Calculated properties

* LiSbO3 in Pnna: r2SCAN high-frequency relative permittivity 3.55, frequency of the lowest-lying optic mode at the zone centre 84 cm⁻¹, maximum phonon frequency ω_max at Γ (with NAC) 792 cm⁻¹, wavenumber of the lowest infrared-active vibration 98 cm⁻¹, Δn(0) 0.17
* BaTeO3 in R3m: r2SCAN high-frequency relative permittivity 4.47, frequency of the lowest-lying optic mode at the zone centre 12 cm⁻¹, maximum phonon frequency ω_max at Γ (with NAC) 702 cm⁻¹, mean wavenumber of the polar vibrational modes 84 cm⁻¹
* neodymium bismuth oxide (NdBiO4) in C2/c: r2SCAN high-frequency relative permittivity 5.22, frequency of the lowest-lying optic mode at the zone centre 93 cm⁻¹, maximum phonon frequency ω_max at Γ (with NAC) 647 cm⁻¹, mean wavenumber of the polar vibrational modes 185 cm⁻¹
* potassium sodium gold arsenide (K3NaAu2As2) in P2_1/m: r2SCAN high-frequency relative permittivity 7.58
* vanadium molybdenum oxide (V4MoO13) in Pmm2: r2SCAN high-frequency relative permittivity 5.29, lowest optical phonon frequency -68 cm⁻¹, maximum phonon frequency ω_max at Γ (with NAC) 1098 cm⁻¹, refractive index for light polarised along the slowest principal axis 2.50, largest principal Born effective charge of V 7.04 e
* magnesium thallium antimonide (MgTlSb) in Pnma: r2SCAN high-frequency relative permittivity 19.76
* Bi2GaReO8 in Pm: r2SCAN high-frequency relative permittivity 4.26, frequency of the lowest-lying optic mode at the zone centre 40 cm⁻¹, maximum phonon frequency ω_max at Γ (with NAC) 978 cm⁻¹
* Na7Zn3Cl13 in P63: r2SCAN high-frequency relative permittivity 2.39, frequency of the lowest-lying optic mode at the zone centre 10 cm⁻¹, maximum phonon frequency ω_max at Γ (with NAC) 341 cm⁻¹, mean wavenumber of the polar vibrational modes 57 cm⁻¹